DFT results

| Compound | Space group | System | Theory | Remark | Result |
|---|---|---|---|---|---|
| Sm-Cu-Sn compound SmCu2Sn2 | P4/nmm | (100) facet, thickness t = 6.6 Å | GGA-PBEsol | - | net magnetic moment μ 1.16 μB per atom |
| Sr2SiF8 | C2/m | - | DFT-LDA | - | calculated bandgap 6.44 eV |
| AsSeCl | P21/m | - | HSE06+D3 | - | calculated minimum vertical band gap 1.572 eV |
| wakefieldite (yttrium vanadate) | - | W replacing Y (W_Y), 1-in-6 replacement | GGA-PBEsol | doubtful | total spin magnetic moment of the cell 0.720 μB; max. atomic spin moment m_s 0.229 μB |
| Mg4ZnIn5 | P4/mmm | - | r2SCAN+SOC | doubtful | density of electronic states g(E) within roughly 0.2 eV on either side of the Fermi level 0.334 states/eV per atom |
| LaRuSbO6(11-20) slab | P312 | thickness t = 5.3 Å | N12 | - | max. atomic spin moment m_s 0.987 μB |
| Mg-Zr-Ni compound MgZrNi2 | Amm2 | - | SevenNet-0 (machine-learned potential) | - | wavenumber of the lowest-lying optical phonon at the Brillouin zone centre (negative if imaginary) 118.8 cm^-1 |
| Mg4HfSnO8 | F-43m | - | HSE | - | a 8.589 angstrom |
| PdAl4Si | R-3m | (11-20) surface, 8.5 Å film | HSE | doubtful: it includes the strain energy of another functional's geometry | surface energy σ 1.06 J m⁻² |
| ordered Sn0.25Ge0.75SeS | P1 | - | HSE06+D3(BJ) | doubtful: it includes the strain energy of another functional's geometry | mixing enthalpy with respect to Pc GeSeS and Pc SnSeS 1.489 meV per atom |
| Bi2Fe4O9 | Pbam | N substituting for O (site 3 of 4), 1 in 18 | r²SCAN | not the ground state | substitutional energy 4.13 eV |
| calcium magnesium oxide Ca3MgO4 | Pmmm | Li replacing Mg (LiMg), 1-in-4 replacement | TASK | doubtful: the moment doesn't fit the electron count, so bands are partly filled on this k-mesh | total spin magnetic moment of the cell 0.797 μB; max. atomic spin moment m_s 0.066 μB |
| Ba2Ag3Se2S2(100) slab | I4/mmm | thickness t = 7.1 Å | r²SCAN | - | surface energy σ 0.45 J m⁻² |
| Zr-Pd-Zn compound Zr2PdZn2 | P4/mbm | - | r²SCAN | - | mean atomic volume 17.7 A^3/atom |
| Mg3Y3IrCuZn | P3 | - | HSE | - | density of electronic states g(E) within roughly 0.4 eV on either side of the Fermi level 0.669 states/eV per atom |
| lithium scandium niobium nitride LiSc2NbN4 | Fmm2 | P replacing N (PN) (next to 1 Li, 1 Nb and 4 Sc), 1-in-16 replacement | HSE | - | substitutional energy 3.61 eV |
| Ga4AlN3P2 | C2 | - | GGA-PBEsol | - | ΔE_f -0.46 eV per atom |
| cobalt platinum nickel germanide CoPtNi2Ge2 | P4mm | - | PET-OMat-S (machine-learned potential) | - | mean atomic volume 13.2 A^3/atom |
| Sc6Pb2S | P-3m1 | - | MACE-MPA-0 (machine-learned potential) | - | C44 28.12 GPa; highest zone-center phonon frequency of the computed cell 358.3 cm^-1; isotropic Poisson ratio (VRH) 0.315; speed of sound (longitudinal, polycrystalline) 4.224 km s⁻¹; transverse sound velocity v_t of the polycrystalline aggregate 2.195 km s⁻¹; Debye temperature from elastic constants 257.2 K |
| hafnium tungsten titanium oxide Hf2WTiO8 | Cmm2 | (100) facet, thickness t = 10.0 Å | HSE | doubtful | EA 4.07 eV |
| Li2MoOF5 | Cm | - | r²SCAN | doubtful: differences from other cells or methods may come from unequal k-meshes, smearings or other settings | max. atomic spin moment m_s 0.537 μB |
| Si2CN4 | Aea2 | Rh substituting for Si, 6.25% Rh | r²SCAN | - | total spin magnetic moment of the cell 1 μB; max. atomic spin moment m_s 0.400 μB |
| ordered Mg0.5Zn0.5S | Pmc21 | - | HSE | - | calculated minimum vertical band gap 3.877 eV |
| titanium vanadium sulfide Ti3VS8 | Immm | - | MS-PBEl | - | net magnetic moment μ 0.08 μB per atom |
| Ni-Pd-Ti compound NiPd3Ti4 | Cm | - | GGA-PBEsol | - | calculated bandgap 0.00 eV |
| LiScRu2O6 | Pmc21 | - | GGA-PBEsol | - | ΔE_f -1.85 eV per atom |
| Rh-In compound Rh3In | I4/mmm | Ge replacing In (GeIn), 1-in-8 replacement | r²SCAN | - | density of electronic states g(E) within roughly 0.4 eV on either side of the Fermi level 0.964 states/eV per atom |
| Fe-Ni-Ga compound FeNiGa6 | Pmn21 | - | r²SCAN | doubtful: it includes the strain energy of another functional's geometry | ΔE_f -0.15 eV per atom |
| HfZr4N | P-1 | (110) surface, 11.1 Å film | r²SCAN | - | density of electronic states g(E) within roughly 0.2 eV on either side of the Fermi level 0.901 states/eV per atom |
| scandium bismuth selenide Sc4BiSe3 | I4/mmm | - | MS0 | - | density of electronic states g(E) within roughly 0.4 eV on either side of the Fermi level 0.556 states/eV per atom |
| lanthanum chromium sulfide LaCrS3 | Pnma | (001) facet, thickness t = 13.0 Å | HSE | - | surface energy σ 0.77 J m⁻² |
| Sc5Si2Te2(100) slab | Cmce | thickness t = 14.2 Å | HSE | - | WF 3.65 eV |